{"compound": "InWO4", "space_group": "Cmmm", "system": "under biaxial strain of +2% in the (001) plane", "method": "PBEsol", "average DOS within approximately ±0.2 eV of the Fermi level [states/eV per atom]": 0.218, "E_strained − E_unstrained [meV atom⁻¹]": 8.931, "⟨σ_∥⟩ (tension positive) [GPa]": 5.887}
{"compound": "Ir2Mg", "space_group": "Fd-3m", "method": "optB86b-vdW", "average DOS within approximately ±0.2 eV of the Fermi level [states/eV per atom]": 0.940}
{"compound": "Rh2Ba2Si3Ge3", "space_group": "C2", "system": "-2.25% strain applied along the [001] axis", "method": "BEEF-vdW", "average DOS within approximately ±0.2 eV of the Fermi level [states/eV per atom]": 0.435, "E_strained − E_unstrained [meV atom⁻¹]": 3.757, "uniaxial stress (+ tensile, − compressive) [GPa]": -2.472}
{"compound": "TaHf2N2", "space_group": "R3m", "method": "PBEsol", "average DOS within approximately ±0.2 eV of the Fermi level [states/eV per atom]": 0.443, "unscreened plasma energy averaged over polarisation directions [eV]": 2.820, "ab-plane unscreened plasma frequency [eV]": 2.857, "ħω_p,c [eV]": 2.746, "direction-averaged ρλ [10⁻¹⁶ Ω m²]": 19.77, "ρ_0λ within the basal plane [10⁻¹⁶ Ω m²]": 19.93}
{"compound": "CdSnS2", "space_group": "P3m1", "system": "with the lattice vectors of SnHgS2", "method": "WC", "average DOS within approximately ±0.2 eV of the Fermi level [states/eV per atom]": 0.248}
{"compound": "GaP", "space_group": "I4mm", "method": "HISS", "average DOS within approximately ±0.2 eV of the Fermi level [states/eV per atom]": 0.284, "average electron speed at the Fermi level [10⁵ m/s]": 9.557}
{"compound": "Cu3Ag", "space_group": "I4/mmm", "method": "PBEsol", "average DOS within approximately ±0.2 eV of the Fermi level [states/eV per atom]": 0.294, "average electron speed at the Fermi level [10⁵ m/s]": 10.84}
{"compound": "GaZn2SrGe", "space_group": "Imm2", "method": "HSE06", "average DOS within approximately ±0.2 eV of the Fermi level [states/eV per atom]": 0.170}
{"compound": "Cu5Y", "space_group": "F-43m", "method": "WC", "average DOS within approximately ±0.2 eV of the Fermi level [states/eV per atom]": 0.573}
{"compound": "LaAuGa3", "space_group": "I4mm", "method": "AM05", "average DOS within approximately ±0.2 eV of the Fermi level [states/eV per atom]": 0.275}
{"compound": "NiRhW6", "space_group": "Pm-3", "method": "HSE06", "average DOS within approximately ±0.2 eV of the Fermi level [states/eV per atom]": 0.938}
{"compound": "TiHfN2", "space_group": "I41/amd", "system": "with the lattice vectors of HfZrN2", "method": "SOGGA", "average DOS within approximately ±0.2 eV of the Fermi level [states/eV per atom]": 0.418}
{"compound": "Pt2KAs2", "space_group": "I4/mmm", "system": "with the lattice vectors of KCo2As2", "method": "PBEsol", "average DOS within approximately ±0.2 eV of the Fermi level [states/eV per atom]": 0.302, "unscreened plasma energy averaged over polarisation directions [eV]": 3.761, "ab-plane unscreened plasma frequency [eV]": 3.418, "ħω_p,c [eV]": 4.367, "direction-averaged ρλ [10⁻¹⁶ Ω m²]": 21.70, "ρ_0λ within the basal plane [10⁻¹⁶ Ω m²]": 25.69}
{"compound": "Ta2NbSi6", "space_group": "C222", "method": "TPSS", "average DOS within approximately ±0.2 eV of the Fermi level [states/eV per atom]": 0.344}
{"compound": "Au4ScHfMg2Sr2", "space_group": "C222", "system": "with the lattice vectors of Sr2Mg2HfScPt4", "method": "HISS+SOC", "average DOS within approximately ±0.2 eV of the Fermi level [states/eV per atom]": 0.664}
{"compound": "SrAg5", "space_group": "F-43m", "system": "on the lattice of LaAg5", "method": "vdW-DF-cx", "average DOS within approximately ±0.2 eV of the Fermi level [states/eV per atom]": 0.503}